Computed values

compound  symmetry  case  functional  remark  result  measured
4H-SiC  -  P_Si-H_i complex, Si_h site, net magnetic moment 0 μB at q = +2 and 1 μB at q = +1, not the lowest-energy form but a metastable one at q = +2  DFT-HSE06  one charge is never the lowest (negative U); the pair isn't bound at some charges  (2+/1+) CTL above the VBM 1.67 eV; (2+/1+) CTL below the CBM 1.47 eV  -
alpha-quartz SiO2  P3221  As on Si's site next to interstitial H, net spin 1 μB at charge -1 and 0 μB at charge -2, in a metastable form at charge -1  DFT-HSE06  one charge is never the lowest (negative U); the pair isn't bound at some charges  (1-/2-) CTL above the VBM 6.34 eV; (1-/2-) CTL below the CBM 1.48 eV  -
cubic ZnSe  -  point defect B_i  G0W0@r2SCAN + r2SCAN relaxation energies  a lower state may be missing; an unsure finite-size correction; the host's gap may be too narrow; not converged with the cell's size; not checked against measurements  (3+/1+) CTL above the VBM 1.02 eV  -
diamond cubic Si  Fd-3m  Ag on Si's site, net spin 1 μB at charge 0 and 2 μB at charge -1  DFT-HSE06  the spin is unsure  (0/1-) CTL above the VBM 0.66 eV; (0/1-) CTL below the CBM 0.48 eV  Si (Fd-3m): defect level above the valence band 0.34 eV (for Ag, 300 K, acceptor), defect level below the conduction band 0.54 eV (single crystal, for Ag, acceptor)